2H-AlN, hafnium-zinc pair (Hf_Al–Zn_Al), charge -1, spin 1/2, about Cs symmetry, nucleus: Hf with 5 N at 2.04 to 2.90 Å, part of the defect and with the most spin by r²SCAN on HSE06 geometries -> net spin on the atom (in its Voronoi cell) 0.313 electrons
(110) surface of CuI, reaction Cu* + I* + 2 pyridine(g) → Cu vacancy + CuI(py)2(g) (py = pyridine) at a top Cu atom (originally bonded to 3 I), simulation cell with a 1.52 nm² cross-section parallel to the surface by r²SCAN+rVV10 (remark: not checked against measurements; includes a rearrangement of the surface; the vacancy's form may be peculiar to r2SCAN+rVV10) -> overall reaction energy per atom removed 1.04 eV
CuAu-I ordered In0.5Ga0.5As (No. 115), beryllium-tellurium pair (Be_Ga–Te_As), In and Ga in alternate (001) planes (the real alloy is mostly random), charge 0, atom: Te with 1 Be at 2.56 Å, 1 Ga at 2.72 Å and 2 In at 2.84 Å, part of the defect by PBEsol ΔSCF on r²SCAN geometries (remark: such values missed their lab check, which had only other elements; one k-point can split like atoms by about 0.3 eV) -> core-level Te 3d binding-energy shift (relative to Te on As's site at charge +1) -0.27 eV
the reaction HCOOH* → CHOH* + O* on Mo(321) precovered with 1.8 acac per nm², 1.67 nm² cell, acac: acetylacetonate by harmonic transition-state theory on r²SCAN+rVV10//rev-vdW-DF2 (remark: the same calculation in rev-vdW-DF2 missed its lab check on clean surfaces' barriers; the layer has a lower arrangement that the search missed; any barrier to entering the layer is left out) -> log10 of the reaction probability per collision from the gas (300 °C, if the layer doesn't block it) 0.0
In-Ga-Zn oxide (amorphous, 2:3:1 metal atomic ratio), O atom (bonded to 1 In and 2 Ga; 3.01 Å from the defect) at interstitial H (charge -1; as a hydroxyl; nearest metals Ga at 2.1 Å, Ga at 2.3 Å, In at 2.4 Å, Zn at 2.7 Å and Zn at 3.2 Å) by LAK on r²SCAN geometries (remark: such values missed their lab check; a learned potential made the glass; the structure isn't a minimum in HSE06; metals trap two of the electrons, and in HSE06 such forms are almost never as stable as charge +1) -> quadrupole coupling C_Q of ¹⁷O 5.54 MHz
ZrSiO4 (I41/amd), P on Si's site next to interstitial H, charge -1, spin 1/2, about C1 symmetry, nucleus: Zr with 8 O at 2.20 to 2.36 Å, with the most spin by r²SCAN on HSE06 geometries (remark: hardly checked against measurements for such a metal; this charge is never the stable one; the orbital term is left out, and may be large; the isotropic part lacks core polarization; in a test radical the isotropic part was over 25% off the all-electron value) -> axial ⁹¹Zr hyperfine coupling b (A∥ = a + 2b) 21.5 MHz
ligand substitution [Zn(H2O)6]²⁺ + C6H15NO3 ⇄ [Zn(C6H15NO3)(H2O)2]²⁺ + 4 H2O in aqueous medium, ligand, in any protonation state: triethanolamine by r²SCAN-D4/SMD//B3LYP-D4 with 12 explicit outer waters (remark: the same calculation in ωB97M-V/SMD missed its lab check; the method's mean absolute error on like measurements is 2.9 log units) -> log10 of the binding constant at 25 °C 6.7
amorphous In-Ga-O with In:Ga = 1:5, Ga atom (bonded to 5 O at 1.88 to 1.97 Å), non-defective cell, melt-quench realization 5 by LAK on r²SCAN geometries (remark: such values missed their lab check; a learned potential made the glass) -> quadrupole coupling C_Q of ⁷¹Ga 16.9 MHz
bilayer of MoSiGeN4 (N-Si-N-Mo-N-Ge-N from the bottom) on MoSiGeN4 (N-Ge-N-Mo-N-Si-N from the bottom) in AbBcBbA AcCbCcA stacking, stacking listed bottom to top, anions in uppercase by HSE06-D3(BJ) on r²SCAN+rVV10 geometries (remark: not checked against measurements; sensitive to the layer spacing, which this method didn't relax) -> energy relative to AbBcBbA BaAcAaB stacking 127.03 meV per unit cell
hcp Co, palladium-vacancy pair (Pd_Co–V_Co), minimum-energy geometry along the jump path by DFT (PBEsol) -> local moment on the solute 0.3 μB, change in the total moment from the defect -2.1 μB
rutile-type SnO2(110) slab with 7.0 HF per nm² adsorbed on its originally bare surface, simulation cell with a 1.29 nm² cross-section parallel to the surface by r²SCAN+rVV10 (remark: sensitive to the slab's thickness) -> mean Bader charge before the modification (surface O bonded to 1 H of the added atoms) -1.22 e, mean Bader charge after the modification (surface O bonded to 1 H of the added atoms) -1.27 e, mean length of the intact back bonds to Sn before the modification (surface O bonded to 1 H of the added atoms) 1.978 Å, mean length of the intact back bonds to Sn after the modification (surface O bonded to 1 H of the added atoms) 2.084 Å
VN (No. 187), manganese diffusing by the vacancy mechanism, substitutional on the N site, paired with a N vacancy, chemical potentials limited by the elemental phases or spontaneous vacancy formation, competing compounds neglected by optB86b-vdW on r²SCAN geometries (remark: the same calculation in r2SCAN missed its lab check; a lower path may be missing; diffusion in real samples may be far faster) -> activation energy of diffusion with equilibrium vacancies (V-rich) 3.91 eV, activation energy of diffusion with equilibrium vacancies (N-rich) 6.64 eV
aqueous [Zn(C5H10NO2S)(H2O)3]⁺, octahedral, singlet, ligand bound by 1 amine N, 1 carboxyl O and 1 thioether S; ligand, in any protonation state: L-methioninate by ωB97M-V/SMD//B3LYP-D4 with no outer waters -> HOMO energy -9.180 eV, LUMO energy (may be a diffuse state) 0.390 eV, continuum solvation energy -401.4 kJ/mol, dipole moment (about the center of mass) 19.24 D
zinc-blende GaAs (F-43m), Te on As's site next to a vacancy of Ga, charge -1, spin 1/2, about Cs symmetry, nucleus: As with 3 Ga at 2.42 to 2.45 Å, 3.68 Å from the atom with the most spin, mean of 2 alike by DD-PBE0 on HSE06 geometries (remark: sensitive to the k-mesh) -> quadrupole coupling eQVzz/h of ⁷⁵As -52.6 MHz, net spin on the atom (in its Voronoi cell) 0.051 electrons
(V_O + H) complex near the SiO2/Si0.75Ge0.25(110) interface with Si0.75Ge0.25 coherently strained to Si, in the amorphous SiO2, 0.3 Å away from interface 1 by hybrid DFT (HSE06) (remark: one site in one model; this method missed its lab check) -> isotropic Si-29 hyperfine coupling of the atom with the most spin (charge state 0) -316.1 MHz
m-HfO2, carbon-scandium pair (C_O–Sc_Hf), charge 0, spin 1/2, on the O site with 3 Hf at a mean 2.08 Å, about C1 symmetry, nucleus: Sc with 6 O at 2.11 to 2.22 Å and 1 C at 2.29 Å, part of the defect, 2.29 Å from the atom with the most spin by r²SCAN on HSE06 geometries (remark: not checked against measurements) -> quadrupole coupling eQVzz/h of ⁴⁵Sc -9.41 MHz